Calculated properties

* the first intermediate in the aqueous cleavage of the Si-O bond of Si(OSi(OH)3)2F-OSi(OH)3 (a cluster model of SiO2) by OH⁻, 3 further explicit waters, etchant at 1 mol/L, associative path; at this point: adduct: ωB97M-V/SMD//B3LYP-D4 Si-O Wiberg bond order (bond to the leaving group) 0.69, intrinsic atomic orbital (IAO) charge on the Si center 1.95 e, intrinsic atomic orbital (IAO) charge of the departing oxygen -1.02 e
* first transition state for acid hydrolysis with H$_3$O⁺ of the SiO$_2$ cluster model Si(OH)$_2$F-OSi(OH)$_3$ at its Si-O bond, in water, 4 further explicit waters, etchant at 1 mol/L, associative path; at this point: Si-O forms: ωB97M-V/SMD//B3LYP-D4 Si-O Wiberg bond order (bond to the leaving group) 0.71, intrinsic atomic orbital (IAO) charge on the Si center 1.97 e, intrinsic atomic orbital (IAO) charge of the departing oxygen -1.02 e, Wiberg bond order (WBO) of the forming silicon–oxygen bond 0.21
* first transition state in aqueous cleavage of the Si-O bond of Si(OSiH$_3$)(OH)$_2$-OH (cluster model of SiO$_2$) by HF$_2$⁻ with NH$_4$⁺, 3 further explicit waters, etchant at 1 mol/L, its parts already together, associative path; at this point: Si-F forms and H transfer: ωB97M-V/SMD//B3LYP-D4 Si-O Wiberg bond order (bond to the leaving group) 0.70, intrinsic atomic orbital (IAO) charge on the Si center 1.91 e, intrinsic atomic orbital (IAO) charge of the departing oxygen -0.88 e, Wiberg bond order (WBO) of the forming silicon–fluorine bond 0.20
* third activated complex of the reaction in which H$_3$PO$_4$ splits the silicon–oxygen bond of Si(OH)$_2$F-OSi(OH)$_3$ (a cluster mimicking SiO$_2$) in aqueous solution, 1 further explicit water, etchant at 1 mol/L, associative path; at this point: Si-O breaks: ωB97M-V/SMD//B3LYP-D4 Si-O Wiberg bond order (bond to the leaving group) 0.18, intrinsic atomic orbital (IAO) charge on the Si center 1.99 e, intrinsic atomic orbital (IAO) charge of the departing oxygen -0.88 e
* first transition state in the aqueous cleavage of the Si-O bond of Si(CH3)2-O in the ring Si(CH3)2O(SiH2O) (a cluster model of a low-k organosilicate) by water (helped by H3PO4), 3 further explicit waters, etchant at 1 mol/L, associative path; at this point: Si-O forms: ωB97M-V/SMD//B3LYP-D4 Si-O Wiberg bond order (bond to the leaving group) 0.63, intrinsic atomic orbital (IAO) charge on the Si center 1.69 e, intrinsic atomic orbital (IAO) charge of the departing oxygen -0.98 e, Wiberg bond order (WBO) of the forming silicon–oxygen bond 0.04
* first transition state for Si–O bond cleavage in SiF$_3$-OSi(OH)$_3$ (SiO$_2$ cluster model) by H$_3$PO$_4$ in water, 2 further explicit waters, etchant at 1 mol/L, associative path; at this point: Si-O forms: ωB97M-V/SMD//B3LYP-D4 Si-O Wiberg bond order (bond to the leaving group) 0.75, intrinsic atomic orbital (IAO) charge on the Si center 2.08 e, intrinsic atomic orbital (IAO) charge of the departing oxygen -1.02 e, Wiberg bond order (WBO) of the forming silicon–oxygen bond 0.22
* intermediate in the aqueous cleavage of the Si-O bond of Si(OH)2-O in the ring Si(OH)2O(SiH2O) (a cluster model of strained SiO2) by HF2⁻ with NH4⁺, 3 further explicit waters, etchant at 1 mol/L, its parts already together, associative path; at this point: adduct: ωB97M-V/SMD//B3LYP-D4 Si-O Wiberg bond order (bond to the leaving group) 0.47, intrinsic atomic orbital (IAO) charge on the Si center 1.90 e, intrinsic atomic orbital (IAO) charge of the departing oxygen -1.04 e, Si-F WBO (newly formed bond) 0.52
* second transition state in the aqueous cleavage of the Si-O bond of Si(NH2)2(OH)-OSiH3 (a cluster model of silicon oxynitride) by F⁻ with NH4⁺, 3 further explicit waters, etchant at 1 mol/L, its parts already together, associative path; at this point: H transfer: ωB97M-V/SMD//B3LYP-D4 Si-O Wiberg bond order (bond to the leaving group) 0.69, intrinsic atomic orbital (IAO) charge on the Si center 1.83 e, intrinsic atomic orbital (IAO) charge of the departing oxygen -1.01 e